DFT results

compound & system & method & remark & quadrupole coupling C_Q of ¹⁷O [MHz] \\
\hline
am-InGaZnO4 & O atom (bonded to 1 Ga and 2 Zn; 2.90 Å from the defect) at an O vacancy holding one H (charge -1; as H on metal; the missing O was bonded to 2 Ga and 1 Zn; nearest metals Zn at 1.6 Å, Ga at 1.8 Å, Ga at 1.9 Å, Zn at 3.2 Å and In at 3.3 Å) & LAK on r²SCAN geometries & such values missed their lab check; a learned potential made the glass; it may ionize in a larger cell; metals trap two of the electrons, and in HSE06 such forms are almost never as stable as charge +1 & 3.59 \\